DFT results

SiH4 on an a-SiO2 slab with a surface density of 4.1 F per nm², coverage 0.69 per nm², intact
functional: CCSD(T)-corrected RPA+rSE//r2SCAN+rVV10
remark: not checked against measurements; one small patch, and a learned potential made the glass; the surface is metastable, as it has a lower form
adsorption energy (negative if bound): -0.23 eV